Calculated properties

Task: estimate the DFT-r2SCAN result for an In atom (bonded to 5 O; 3.55 Å from the defect) at an O vacancy (charge 0; the missing O was bonded to 2 In, 1 Ga and 1 Zn; nearest metals Zn at 1.8 Å, Ga at 1.9 Å, In at 2.6 Å, In at 2.6 Å and Ga at 3.3 Å) in low-density non-crystalline InGaZnO4 (mass density 4.75 g/cm³) (remark: such values missed their lab check, which had only other elements; a learned potential made the glass).
Answer: ¹¹⁵In quadrupolar coupling constant C_Q 97 MHz and ηQ 0.69